DFT results

Na3MnIn3O8 (R-3m) by r²SCAN+U => me* 1.60 mₑ
C12H12N2O4 (Cc) by r²SCAN+rVV10 => me* 31.00 mₑ
C8H14N2O7S2 (P2/c) by r²SCAN+rVV10 => me* 13.00 mₑ
CdV2(P2O7)2 (P-1) by r²SCAN+U => me* 28.00 mₑ
Cs2RuBr2Cl4 (I4/mmm) by r²SCAN+rVV10 => me* 19.00 mₑ
KSr3BiO6 (R-3c) by r2SCAN meta-GGA => me* 0.49 mₑ
C7H16N8O4S2 (C2) by r²SCAN+rVV10 => me* 13.00 mₑ
RbGeI3 (P212121) by r²SCAN+rVV10 => me* 0.54 mₑ
La2AgP2O (C2/m) by r2SCAN meta-GGA => me* 0.45 mₑ
SrWN3 (C2/m) by r2SCAN meta-GGA => me* 1.30 mₑ
barium hafnium sulfide (Pm-3m) by r²SCAN+rVV10 => me* 0.29 mₑ
PmSc(BO3)2 (R-3) by r2SCAN meta-GGA => me* 1.70 mₑ
Na3CrNp2S6 (C2/m) by r2SCAN meta-GGA => me* 2.00 mₑ
PbCd2Br6 (C2/m) by r²SCAN+rVV10 => me* 0.54 mₑ
TlZnRuCl6 (P312) by r²SCAN+rVV10 => me* 11.00 mₑ
Y5As2O10Cl (C2/m) by r2SCAN meta-GGA => me* 1.50 mₑ
CmAt2 (R3m) by r²SCAN+rVV10 => me* 1.60 mₑ
LiGdS2 (I41/amd) by r2SCAN meta-GGA => me* 0.74 mₑ
CdGa4Sb4Se (R3m) by r²SCAN+rVV10 => me* 0.05 mₑ
Ca2AgF6 (P-1) by r2SCAN meta-GGA => me* 8.40 mₑ
C22H32Na2O16 (P-1) by r²SCAN+rVV10 => me* 7.40 mₑ
Cs2SrCd2S4 (C2/m) by r²SCAN+rVV10 => me* 0.32 mₑ
La3CuSiS7 (P63) by r2SCAN meta-GGA => me* 1.10 mₑ
VBO4 (P-1) by r2SCAN meta-GGA => me* 12.00 mₑ